Computed values

A surface Al atom (bonded to 3 O, and to Cl of the adsorbate; 0.5 Å above the adsorbate-free surface's top heavy atom) beside intact adsorbed BCl3 on clean α-Al2O3(0001) slab (coverage 0.73 per nm²) was studied in r²SCAN ΔSCF on r²SCAN+rVV10 geometries (remark: its lab check passed, but had no case like this; its calibration, in a metal, may not carry over; at best metastable, as a reacted form is lower; a bond of the surface opens), where its Al 2p3/2 XPS binding energy referred to the vacuum level of the surface before adsorption and calibrated to a single measured peak equals 79.60 eV.